DFT results

- hexagonal SmPdIn [P-62m, #189]: r2SCAN ħω_max 22 meV
- orthorhombic Y2NiCu [Amm2, #38]: r2SCAN ħω_max 23 meV
- cubic DyCu2In [Fm-3m, #225]: r2SCAN ħω_max 21 meV
- tetragonal Pt5ZnP [P4/mmm, #123]: r2SCAN ħω_max 42 meV
- 2H-tungsten ditelluride, free holes: PBEsol on HSE06 bands+SOC ħω_max 30 meV
- cubic La5Ru3Ga2 [I213, #199]: r2SCAN ħω_max 23 meV
- rhombohedral Y2PSe [R-3m, #166]: r2SCAN ħω_max 40 meV
- hexagonal MgNi3B2 [P6422, #181]: r2SCAN ħω_max 90 meV
- ZrO2 [P42/nmc], electrons: PBEsol on HSE06 bands ħω_max 95 meV
- PdP3 [Im-3]: r2SCAN ħω_max 57 meV
- SrAuAl6 [P4/mmm]: PBEsol+SOC ħω_max 48 meV
- orthorhombic Ca4Cu3Zn [Pmm2, #25]: r2SCAN ħω_max 24 meV
- orthorhombic ordered TiGe0.5Si1.5 [Pmmn, #59]: r2SCAN ħω_max 52 meV
- tetragonal LaRh2Sn2 [P4/nmm, #129]: r2SCAN ħω_max 28 meV
- trigonal Zr10Ga6C [P-31m, #162]: r2SCAN ħω_max 61 meV
- tetragonal SrSnP [P4/nmm, #129]: r2SCAN ħω_max 48 meV
- cubic CaPtSi [P213, #198]: PBEsol+SOC ħω_max 53 meV
- YAgSn [P63mc]: PBEsol+SOC ħω_max 23 meV
- C15 YIr2: r2SCAN ħω_max 27 meV
- hexagonal ordered Ba0.5Ca0.5Ag2 [P6/mmm, #191]: r2SCAN ħω_max 22 meV
- orthorhombic Y4Sb3Te [Pmmm, #47]: r2SCAN ħω_max 22 meV
- rhombohedral Li8Pb3 [R-3m, #166]: r2SCAN ħω_max 44 meV
- stannite Cu2ZnGeS4 [I-42m], holes: PBEsol on HSE06 bands+SOC ħω_max 48 meV
- trigonal SrLaPt2As2 [P-3m1, #164]: PBEsol+SOC ħω_max 29 meV
- tetragonal Mg2AgAu4Zn [P4/mmm, #123]: PBEsol+SOC ħω_max 34 meV
- ZrCo2Si2 [I4/mmm]: r2SCAN ħω_max 63 meV
- B2 YRh [Pm-3m, #221]: r2SCAN ħω_max 27 meV
- orthorhombic HoVB4 [Pbam, #55]: PBEsol ħω_max 110 meV
- tetragonal ZrTa2N [P4/nmm, #129]: r2SCAN ħω_max 69 meV
- orthorhombic NiRu3Al4 [Pmmm, #47]: r2SCAN ħω_max 51 meV
- hexagonal Y3Ir2In3 [P-62m, #189]: r2SCAN ħω_max 24 meV
- hexagonal Cu6ZnGe [P-6m2, #187]: r2SCAN ħω_max 30 meV